DFT results

At the r2SCAN level, the (10-10) surface of hexagonal tungsten disilicide (space group P6222) (top layer half a layer of W, then 2 Si) shows a half the trace of the surface stress tensor (tensile positive) of 2.9 N/m.
At the r2SCAN with HSE06 band edges level, the V_Bi defect in bismuth tetroxide (space group C2/c) (atomic position 4e: 0, 0.23, 0.25) (remark: further charges may be stable) shows an E(+3/+2) - E_VBM of 0.96 eV, an E_CBM - E(+3/+2) of 1.39 eV, an E(+2/+1) - E_VBM of 1.35 eV, an E_CBM - E(+2/+1) of 0.99 eV, an E(+1/-3) - E_VBM of 1.42 eV and an E_CBM - E(+1/-3) of 0.93 eV.